First-principles data

r2SCAN+rVV10 run on antiperovskite La3InN (Pm-3m), C substituting for N, 12.5% C finished: D(E) averaged from about 0.4 eV below to about 0.4 eV above EF = 0.494 states/eV per atom
rMS-RPBEl run on MgLa7 (Fm-3m), neutral Mg vacancy, 32-atom cell finished: D(E) averaged from about 0.4 eV below to about 0.4 eV above EF = 1.414 states/eV per atom
DFT (PBEsol) run on FeCo2NiSe6 (R3), Mg substituting for Co (site 2 of 2), 1 in 6 finished: D(E) averaged from about 0.4 eV below to about 0.4 eV above EF = 0.689 states/eV per atom, spin polarization near EF = -5.11 %, net magnetic moment of the simulation cell (spin only) = 2.198 μ_B, max. atomic spin moment ms = 1.466 μ_B
rVV10 run on Ge4Bi3InTe10 (Pm), neutral Bi vacancy (site 3 of 3), 36-atom cell finished: D(E) averaged from about 0.4 eV below to about 0.4 eV above EF = 0.449 states/eV per atom
DFT (PBEsol) run on MgLaSc2Pd4 (R-3m), Ta-for-Sc substitution, 1-in-8 replacement finished: D(E) averaged from about 0.4 eV below to about 0.4 eV above EF = 0.659 states/eV per atom
HSE12 run on Ti2NiPd (Cmmm) finished: D(E) averaged from about 0.4 eV below to about 0.4 eV above EF = 0.768 states/eV per atom
r2SCAN meta-GGA run on Si2Te3, neutral Si vacancy defect (4-fold site) in a sheet, supercell size: 30 atoms finished: D(E) averaged from about 0.4 eV below to about 0.4 eV above EF = 0.318 states/eV per atom
DFT (PBEsol) run on Ca2CuNiSi4 (Imm2) finished: D(E) averaged from about 0.4 eV below to about 0.4 eV above EF = 0.287 states/eV per atom, Hill shear modulus = 45.70 GPa, polycrystalline Young's modulus (Hill) = 115.8 GPa, maximum phonon frequency at Γ (simulation cell) = 369.5 cm^-1, mixing energy relative to CaNiSi2 and CaCuSi2 in the P63/mmc structure = -10.09 meV atom⁻¹, νH = 0.267
optPBE-vdW run on Fe2Pt3Ni3 (Pmmm), neutral Ni vacancy defect (site 3 of 3), supercell size: 32 atoms finished: D(E) averaged from about 0.4 eV below to about 0.4 eV above EF = 0.998 states/eV per atom, spin polarization near EF = -49.00 %, net magnetic moment of the simulation cell (spin only) = 36.61 μ_B, max. atomic spin moment ms = 3.069 μ_B
r2SCAN meta-GGA run on Ti2Rh (I4/mmm), Sb-for-Ti substitution, 1-in-18 replacement finished: D(E) averaged from about 0.4 eV below to about 0.4 eV above EF = 0.595 states/eV per atom
r2SCAN meta-GGA run on LaPtPdGa2 (Cmme) finished: D(E) averaged from about 0.4 eV below to about 0.4 eV above EF = 0.562 states/eV per atom
r2SCAN meta-GGA run on CaCu2As2 (Cmme), Zn-for-Cu substitution (5-fold site), 1-in-12 replacement finished: D(E) averaged from about 0.4 eV below to about 0.4 eV above EF = 0.263 states/eV per atom